{"formula": "intermetallic Ru2Al3", "sg": "#139", "case": "rhenium diffusing by the vacancy mechanism, on Ru's site, paired with a vacancy of Ru", "xc": "RPBE on r²SCAN geometries", "remark": "not checked against measurements; activation energies built on it missed their lab check", "migration barrier within the (001) plane [eV]": 2.85, "Em (3D), upper bound [eV]": 6.10, "highest transition-state energy among the impurity hops, referenced to the ground-state impurity–vacancy complex [eV]": 2.92}
{"formula": "TiSi2 (titanium silicide)", "sg": "#63", "case": "migration of the rhodium interstitial, axes a < c < b", "xc": "RPBE on r²SCAN geometries", "remark": "not checked against measurements", "migration barrier within the (010) plane [eV]": 2.94, "Em (3D), upper bound [eV]": 4.12, "dissolution energy of Rh at the rate-limiting saddle point (reference: bulk rhodium) [eV]": 3.24}
{"formula": "diffusion of the interstitial F along the coincidence interface of RuAl(110) with Ti-terminated TiN(111)", "case": "matched at 13:21 surface cells, rotated by 11.3°, TiN strained by 1.7% and -1.2%", "xc": "RPBE", "remark": "the same calculation in r2SCAN missed its lab check; an idealized interface", "migration energy along [001] [eV]": 1.49, "migration energy along [1-10] [eV]": 1.75, "migration barrier along the easiest direction, referenced to bulk [eV]": 1.40, "migration barrier in the easiest direction minus the bulk's, plus the segregation energy [eV]": -1.55}
{"formula": "NbC (niobium carbide)", "sg": "#225", "case": "migration of the chromium interstitial", "xc": "DFT (r2SCAN)", "remark": "not checked against measurements", "3D migration barrier [eV]": 1.34, "dissolution energy of Cr at the rate-limiting saddle point (reference: bulk chromium) [eV]": 7.31}
{"formula": "diffusion of the pair of substitutional S and a vacancy on Si sites along the (110) twin boundary in MnP-type NiSi", "xc": "DFT-PBEsol", "remark": "not checked against measurements", "migration energy along [001] [eV]": 1.84, "migration energy along [1-10] [eV]": 1.84, "migration barrier along the easiest direction, referenced to bulk [eV]": 0.28, "migration barrier in the easiest direction minus the bulk's, plus the segregation energy [eV]": -0.64}
{"formula": "rutile O2Sn", "sg": "#136", "case": "migration of the vanadium interstitial, path: the lowest for long-range travel along one line, charge +4", "xc": "DFT-PBEsol", "remark": "not checked against measurements", "migration energy ΔEm [eV]": 0.53, "migration volume (positive if pressure raises the barrier) [Å3]": 3.7}
{"formula": "Ta2N (tantalum nitride)", "sg": "#162", "case": "beryllium diffusing by the vacancy mechanism, on Ta's site, paired with a vacancy of Ta", "xc": "optB86b-vdW on r²SCAN geometries", "remark": "not checked against measurements; activation energies built on it missed their lab check", "migration barrier within the (001) plane [eV]": 3.15, "Em (3D), upper bound [eV]": 3.39, "highest transition-state energy among the impurity hops, referenced to the ground-state impurity–vacancy complex [eV]": 3.15}
{"formula": "diffusion of the interstitial O along the coincidence interface of Si-terminated NiSi2(111) with N-terminated TiN(111)", "case": "matched at 7:12 surface cells, rotated by 10.9°, TiN strained by -2.8% and -2.8%", "xc": "DFT (r2SCAN)", "remark": "this method missed its lab check; an idealized interface; some host atoms leave their sites in the lowest form", "migration energy along [-101] [eV]": 1.76, "migration energy along [1-21] [eV]": 1.76, "migration barrier along the easiest direction, referenced to bulk [eV]": 0.80, "migration barrier in the easiest direction minus the bulk's, plus the segregation energy [eV]": -0.96}